Computed values

formula & symmetry & system & method & remark & result \\
\hline
GaN & - & Gd substituting for Ga, neutral, 1e20 defects/cm³, averaged over directions & r2SCAN + T-matrix and Boltzmann transport & this method missed its lab check & κ$_{lat}$ at 300 K with boundary scattering (L = 20 nm) 16.7 W/(m K); κ$_{lat}$ at 300 K with boundary scattering (L = 100 nm) 36.0 W/(m K); κ$_{lat}$ at 300 K with boundary scattering (L = 1000 nm) 60.2 W/(m K) \\
GaAs & - & Cl substituting for As, charge +2, no free-carrier scattering, 1e20 defects/cm³ & PBEsol (partly with r2SCAN force constants) + T-matrix and Boltzmann transport & the same calculation in r2SCAN missed its lab check on dopants that give free carriers & κ$_{lat}$ at 300 K with the defects modeled as pure mass disorder 33.5 W/(m K) \\
zinc blende SiC & - & Cd substituting for Si, charge -2, no free-carrier scattering & HSE06 (partly with r2SCAN force constants) + T-matrix and Boltzmann transport & the same calculation in r2SCAN missed its lab check on dopants that give free carriers; the defect's scattering is probably a little low; may not be converged in the phonon mesh; rough, as it's largely extrapolated to long waves; from a small supercell, whose images affect the defect strongly & k$_{L}$ (300 K, defect conc. 1e21 cm⁻³) 68.8 W/(m K) \\
beta-Si$_{3}$N$_{4}$ & - & H substituting for N, 2c (on the threefold axis) N site, charge +2, no free-carrier scattering, 1e20 defects/cm³ & HSE06 (partly with r2SCAN force constants) + T-matrix and Boltzmann transport & the same calculation in r2SCAN missed its lab check on dopants that give free carriers; the defect's scattering is probably a little low; this method makes the pure crystal's conductivity far too high; rough, as a distortion around the defect is nearly unstable & in-plane (⊥ c) lattice thermal conductivity at 300 K 69.4 W/(m K); phonon thermal conductivity parallel to the c-axis at T = 300 K 142 W/(m K) \\
Si & - & substitutional N impurity, charge +1, no free-carrier scattering, 1e20 defects/cm³ & r2SCAN + T-matrix and Boltzmann transport & this method missed its lab check on dopants that give free carriers & κ$_{lat}$ at 300 K with boundary scattering (L = 20 nm) 14.5 W/(m K); κ$_{lat}$ at 300 K with boundary scattering (L = 100 nm) 31.7 W/(m K); κ$_{lat}$ at 300 K with boundary scattering (L = 1000 nm) 61.6 W/(m K) \\
β-Ga$_{2}$O$_{3}$ & C2/m & V_O, threefold (two octahedral Ga neighbors) O site, neutral, 1e20 defects/cm³, axes b < c < a & HSE06 (partly with r2SCAN force constants) + T-matrix and Boltzmann transport & the same calculation in r2SCAN missed its lab check; a lower structure may have been missed; this charge state may not be the stable one & κ$_{ph}$ (∥ a, 300 K) 10.3 W/(m K); lattice thermal conductivity along the b axis at 300 K 16.3 W/(m K); lattice thermal conductivity perpendicular to the ab plane at 300 K 14.0 W/(m K) \\
MgO & Fm-3m & F on O's site, charge +1, no free-carrier scattering, 1e20 defects/cm³ & r2SCAN + T-matrix and Boltzmann transport & this method missed its lab check on dopants that give free carriers & κ$_{lat}$ at 300 K with the defects modeled as pure mass disorder 53.6 W/(m K) \\
wurtzite BeO & P63mc & interstitial Li, charge +1, no free-carrier scattering, 1e20 defects/cm³, averaged over directions & PBEsol (partly with r2SCAN force constants) + T-matrix and Boltzmann transport & the same calculation in r2SCAN missed its lab check on dopants that give free carriers; the defect's scattering is probably a little low & κ$_{lat}$ at 300 K with boundary scattering (L = 20 nm) 47.5 W/(m K); κ$_{lat}$ at 300 K with boundary scattering (L = 100 nm) 113 W/(m K); κ$_{lat}$ at 300 K with boundary scattering (L = 1000 nm) 198 W/(m K) \\
cubic diamond (C) & - & substitutional Au impurity, charge -1, 2 unpaired electrons, no free-carrier scattering & r2SCAN + T-matrix and Boltzmann transport & this method missed its lab check on dopants that give free carriers; leaves out scattering by the defect's spin or reorientation; rough, as its spin state depends on the k-points & lattice contribution to the thermal conductivity at 300 K with 1 × 10¹⁷ defects per cm³ 2200 W/(m K); phononic thermal conductivity at 300 K with 1 × 10¹⁸ defects per cubic centimeter 1920 W/(m K); lattice thermal conductivity at 300 K for a defect concentration of 1 × 10¹⁹ cm⁻³ 1120 W/(m K); lattice thermal conductivity (LTC) with 1 × 10^20 defects/cm^3 at T = 300 K 285 W/(m K); k$_{L}$ (300 K, defect conc. 1e21 cm⁻³) 48.3 W/(m K) \\
AlAs & - & F substituting for As, charge +2, F relaxed off the site, no free-carrier scattering, 1e20 defects/cm³ & HSE06 (partly with r2SCAN force constants) + T-matrix and Boltzmann transport & the same calculation in r2SCAN missed its lab check on dopants that give free carriers & κ$_{lat}$ at 300 K with the defects modeled as pure mass disorder 61.1 W/(m K) \\
InAs & - & interstitial Cu atom, charge +1, no free-carrier scattering, 1e20 defects/cm³ & r2SCAN + T-matrix and Boltzmann transport & this method missed its lab check on dopants that give free carriers; the defect's scattering is probably a little low; the host's gap nearly or wholly closes in this functional & κ$_{lat}$ at 300 K with boundary scattering (L = 20 nm) 2.75 W/(m K); κ$_{lat}$ at 300 K with boundary scattering (L = 100 nm) 5.39 W/(m K); κ$_{lat}$ at 300 K with boundary scattering (L = 1000 nm) 10.1 W/(m K) \\
ZnO & - & V_O, neutral, 1e20 defects/cm³, averaged over directions & PBEsol (partly with r2SCAN force constants) + T-matrix and Boltzmann transport & the same calculation in r2SCAN missed its lab check; a lower structure may have been missed; this charge state may not be the stable one & κ$_{lat}$ at 300 K with boundary scattering (L = 20 nm) 8.53 W/(m K); κ$_{lat}$ at 300 K with boundary scattering (L = 100 nm) 14.9 W/(m K); κ$_{lat}$ at 300 K with boundary scattering (L = 1000 nm) 23.6 W/(m K) \\
GaP & - & Ti substituting for Ga, charge +1, no free-carrier scattering & HSE06 (partly with r2SCAN force constants) + T-matrix and Boltzmann transport & the same calculation in r2SCAN missed its lab check on dopants that give free carriers; the defect's scattering is probably a little low; from a small supercell, whose images affect the defect strongly & lattice contribution to the thermal conductivity at 300 K with 1 × 10¹⁷ defects per cm³ 114 W/(m K); phononic thermal conductivity at 300 K with 1 × 10¹⁸ defects per cubic centimeter 112 W/(m K); lattice thermal conductivity at 300 K for a defect concentration of 1 × 10¹⁹ cm⁻³ 96.2 W/(m K); lattice thermal conductivity (LTC) with 1 × 10^20 defects/cm^3 at T = 300 K 52.2 W/(m K); k$_{L}$ (300 K, defect conc. 1e21 cm⁻³) 20.4 W/(m K) \\
wurtzite AlN & P63mc & C on N's site, neutral, 1 unpaired electron, 1e20 defects/cm³, averaged over directions & PBEsol (partly with r2SCAN force constants) + T-matrix and Boltzmann transport & the same calculation in r2SCAN missed its lab check; leaves out scattering by the defect's spin or reorientation; from a small supercell, whose images affect the defect strongly; rough, as a distortion around the defect is nearly unstable; the force constants are rough; sensitive to a small gap between the defect's levels & κ$_{lat}$ at 300 K with the defects modeled as pure mass disorder 312 W/(m K); lattice thermal conductivity at 300 K with defect scattering from force-constant changes only 97.8 W/(m K) \\
zinc-blende GeSi & F-43m & Ga on Ge's site, ordered model, charge -1, no free-carrier scattering, 1e20 defects/cm³ & HSE06 (partly with r2SCAN force constants) + T-matrix and Boltzmann transport & the same calculation in r2SCAN missed its lab check on dopants that give free carriers; the real, disordered material conducts heat much less well & κ$_{lat}$ at 300 K with boundary scattering (L = 20 nm) 10.2 W/(m K); κ$_{lat}$ at 300 K with boundary scattering (L = 100 nm) 27.2 W/(m K); κ$_{lat}$ at 300 K with boundary scattering (L = 1000 nm) 64.9 W/(m K) \\
zinc blende BAs & - & P substituting for B, charge +1, 1 unpaired electron, no free-carrier scattering, 1e20 defects/cm³ & r2SCAN + T-matrix and Boltzmann transport & this method missed its lab check on dopants that give free carriers; leaves out scattering by the defect's spin or reorientation; rough, as its electronic state depends on the k-points & κ$_{lat}$ at 300 K with the defects modeled as pure mass disorder 751 W/(m K); lattice thermal conductivity at 300 K with defect scattering from force-constant changes only 122 W/(m K) \\